First-principles data

According to RPA+rSE@PBEsol//r2SCAN+rVV10, AlCl3 adsorbed on CH3-terminated Si(111), with one CH3 on each top Si atom (adsorbed as the whole molecule, 0.87 per square nanometre) (remark: not checked against measurements; counts from the monomer, though the vapour can be largely dimers) has an adsorption energy E_ads (negative = exothermic) of -0.52 eV.
According to ωB97M-V//r2SCAN+rVV10, MeOH adsorbed on fluorinated rutile SnO2(110), with 4.7 terminal F and 4.7 bridging F per nm² (adsorbed as the whole molecule, 0.78 per square nanometre) (remark: not checked against measurements; depends on the slab's thickness) has an adsorption energy E_ads (negative = exothermic) of -0.84 eV.
According to rev-vdW-DF2, IrF3* on Al/Ir-terminated IrAl(110) (remark: this method missed its lab check) has an E_ads (negative if bound) of -5.39 eV and a formation energy relative to Ir(s), HF(g) and H2(g) of 0.16 eV.
According to rev-vdW-DF2, chlorine adatom on the clean NiAl (110) surface (at an adsorbate coverage of 1.08 per square nanometre) (remark: the same calculation in r2SCAN+rVV10 missed its lab check) has an adsorption energy E_ads (negative = exothermic) of -3.32 eV and an adsorption energy per half Cl2 molecule consumed, free Cl2 as reference of -1.91 eV.
According to r2SCAN+rVV10, octafluorocyclobutane adsorbed on a free monolayer of WSe2 (adsorbed as the whole molecule, 0.66 per square nanometre) (remark: not checked against measurements) has an adsorption energy E_ads (negative = exothermic) of -0.34 eV.
According to vdW-DF2, ZnEt2 adsorbed on bare cubic TaN(100), distorted (adsorbed as the whole molecule, 0.65 per square nanometre) (remark: the same calculation in r2SCAN+rVV10 missed its lab check; the thin slab distorts; the surface is metastable, as it has a lower form) has an adsorption energy E_ads (negative = exothermic) of -0.60 eV.
At the r2SCAN+rVV10 level, atomic F adsorbed on fluorinated hexagonal La2O3(0001), with 15.0 F per nm² (coverage 0.83 per nm²) (remark: not checked against measurements; one of several forms of this termination; the surface is metastable, as it has a lower form; a bond of the surface opens) shows an adsorption energy E_ads (negative = exothermic) of -3.10 eV and an adsorption energy per half F2 molecule consumed, free F2 as reference of -2.24 eV.
At the rev-vdW-DF2 level, C2H2 on (1×1)-H/Ru(0001), H at fcc sites (adsorbed as the whole molecule, 0.99 per square nanometre) (remark: not checked against measurements; at best metastable, as a reacted form is lower in r2SCAN+rVV10; a bond of the surface opens) shows an adsorption energy E_ads (negative = exothermic) of -1.46 eV.
At the RPBE//rev-vdW-DF2 level, HCHO adsorbate on Ru/Si-terminated RuSi(110) in the CsCl structure (remark: the same calculation in rev-vdW-DF2 missed its lab check) shows an E_ads (negative if bound) of -0.35 eV and an E_form (ref. CH4(g), H2O(g), H2(g)) of 2.02 eV.
At the r2SCAN+rVV10//rev-vdW-DF2 level, NHNH on the (110) surface of tungsten (remark: the same calculation in rev-vdW-DF2 missed its lab check) shows an E_ads (negative if bound) of -4.24 eV and a reaction energy of formation from gaseous NH3 and gaseous H2 of -0.67 eV.
According to ωB97M-V//r2SCAN+rVV10, H2O2 adsorbed on bare rutile-phase TiO2(110) (adsorbed as the whole molecule, 0.87 per square nanometre) (remark: depends on the slab's thickness) has an adsorption energy E_ads (negative = exothermic) of -1.17 eV.
According to rev-vdW-DF2, Ni(acac)2 adsorbed on Ni/Si-terminated NiSi(111) (acac: acetylacetonate) (remark: this method missed its lab check; an adsorbed state has a lower form, perhaps behind a barrier) has an E_ads (negative if bound) of -2.47 eV and a formation energy w.r.t. Ni(s) + CH4(g) + H2O(g) + H2(g) of 8.68 eV.
At the RPBE-D3//r2SCAN+rVV10 level, SiH2(NHtBu)2 adsorbed on amorphous HfO2 with 6.7 OH per nm² (coverage 0.42 per nm², intact) (remark: not checked against measurements; one small patch, and a learned potential made the glass) shows an adsorption energy E_ads (negative = exothermic) of -1.24 eV.
According to ωB97M-V//r2SCAN+rVV10, SiI4 adsorbed on fluorinated α-Al2O3(0001), with 15.3 bridging F per nm² (coverage 0.73 per nm², intact) (remark: not checked against measurements) has an adsorption energy E_ads (negative = exothermic) of -0.49 eV.
According to r2SCAN+rVV10//rev-vdW-DF2, CuCl adsorbed on Al-terminated θ-CuAl2(001) (remark: the same calculation in rev-vdW-DF2 missed its lab check; some starts fell apart, so it may be short-lived) has an E_ads (negative if bound) of -3.65 eV and a formation energy relative to Cu(s), HCl(g) and H2(g) of -1.18 eV.
According to HSE06-D3//r2SCAN+rVV10, the HCl/m-ZrO2(-111) adsorption system, fluorinated surface with 18.0 fluorine atoms/nm² (adsorbed as the whole molecule, 0.75 per square nanometre) (remark: not checked against measurements; the surface is metastable, as it has a lower form; a bond of the surface opens) has an adsorption energy E_ads (negative = exothermic) of -0.45 eV.
At the r2SCAN+rVV10 level, HCl adsorbed on GaAs(100)-(2×2), ending in As-S pairs (adsorbed as the whole molecule, 0.78 per square nanometre) (remark: not checked against measurements) shows an adsorption energy E_ads (negative = exothermic) of -0.37 eV.
According to rev-vdW-DF2//r2SCAN+rVV10, WF6 on GaN(0001) where each top Ga atom carries either NH2 (three in four) or NH3 (one in four) (adsorbed as the whole molecule, 0.95 per square nanometre) (remark: not checked against measurements; the gap nearly closes, so it's sensitive to the cell and method; the slab has an unscreened polarization field) has an adsorption energy E_ads (negative = exothermic) of -0.23 eV.
At the r2SCAN+rVV10 level, Sn(NMe2)4 adsorbed on Si0.5Ge0.5(100), with OH on each dimer's Si and H on its Ge, on alternate sides of the row (adsorbed as the whole molecule, 0.82 per square nanometre) (remark: not checked against measurements; one random arrangement of the alloy; at best metastable, as a reacted form is lower in r2SCAN+rVV10) shows an adsorption energy E_ads (negative = exothermic) of -1.20 eV.
According to r2SCAN+rVV10//rev-vdW-DF2, CH3F on the (111) surface of molybdenum (remark: the same calculation in rev-vdW-DF2 missed its lab check) has an E_ads (negative if bound) of -0.52 eV and an E_form (ref. CH4(g), HF(g), H2(g)) of 0.68 eV.
According to RPBE//rev-vdW-DF2, adsorbed SiF3N(CH3)2 on Si-terminated CoSi2(111) (remark: the same calculation in rev-vdW-DF2 missed its lab check) has an E_ads (negative if bound) of 0.38 eV and a ΔE_form against gas-phase CH4, NH3, SiH4, HF and H2 of -1.27 eV.
According to RPA@PBEsol//r2SCAN+rVV10, AlMe3 adsorbed on bare β-Si3N4(0001) (adsorbed as the whole molecule, 0.67 per square nanometre) (remark: not checked against measurements; counts from the monomer, though the vapour can be largely dimers; the surface is metastable, as it has a lower form; at best metastable, as a reacted form is lower in r2SCAN+rVV10) has an adsorption energy E_ads (negative = exothermic) of -2.50 eV.
According to optB88-vdW//rev-vdW-DF2, NiCl2* on the Ni-terminated δ-Ni2Si(100) surface (axes b < a < c) (remark: the same calculation in rev-vdW-DF2 missed its lab check) has an E_ads (negative if bound) of -3.79 eV and a formation energy relative to Ni(s), HCl(g) and H2(g) of -2.52 eV.
At the RPBE-D3//r2SCAN+rVV10 level, CH4 on the 2×1 reconstructed Ge(100) surface terminated by one H per dimer atom (adsorbed as the whole molecule, 0.78 per square nanometre) (remark: not checked against measurements) shows an adsorption energy E_ads (negative = exothermic) of -0.14 eV.
According to r2SCAN+rVV10, Hf(NMe2)4 adsorbed on bare MgO(100) (adsorbed as the whole molecule, 0.71 per square nanometre) (remark: not checked against measurements) has an adsorption energy E_ads (negative = exothermic) of -1.88 eV.
At the HSE06-D3//r2SCAN+rVV10 level, O2 adsorbate on a clean bixbyite Y2O3(111) slab (adsorbed as the whole molecule, 0.52 per square nanometre) (remark: not checked against measurements) shows an adsorption energy E_ads (negative = exothermic) of -0.10 eV.
At the r2SCAN+rVV10 level, NMe3 adsorbed on TiN(111), with a full layer of NH in the places of the next N (adsorbed as the whole molecule, 1.08 per square nanometre) (remark: not checked against measurements; an idealized termination) shows an adsorption energy E_ads (negative = exothermic) of -0.44 eV.
According to RPBE//rev-vdW-DF2, H2O adsorbed on Si-terminated Mo5Si3(110) (remark: the same calculation in rev-vdW-DF2 missed its lab check) has an E_ads (negative if bound) of -0.05 eV.
At the rev-vdW-DF2 level, chlorine adatom on CO-precovered rhodium (111) (7.9 × 10¹⁴ CO per cm²) (1.01 nm² surface supercell) (remark: this method missed its lab check on clean surfaces) shows an E_ads (negative if bound) of -2.94 eV and a coverage-induced change in adsorption energy from the clean surface (positive if weaker) of 0.66 eV.
At the vdW-DF2 level, PMe3 adsorbed on bare Cu(111) (adsorbed as the whole molecule, 1.14 per square nanometre) (remark: the same calculation in r2SCAN+rVV10 missed its lab check) shows an adsorption energy E_ads (negative = exothermic) of -0.99 eV.
At the rev-vdW-DF2 level, Al(CH3CH(CH2)CH3)2(CH2CHCH2) adsorbed on Al/Rh-terminated RhAl(110) (remark: this method missed its lab check; a bond is so stretched that an adsorbate may be little more than its pieces) shows an E_ads (negative if bound) of -2.70 eV and a formation energy relative to Al(s), CH4(g) and H2(g) of 5.78 eV.
At the r2SCAN+rVV10 level, InBr3 adsorbed on α-cristobalite SiO2(101) with 4.9 single silanols per nm² (coverage 0.61 per nm², intact) (remark: this method missed its lab check; counts from the monomer, though the vapour can be largely dimers) shows an adsorption energy E_ads (negative = exothermic) of -1.25 eV.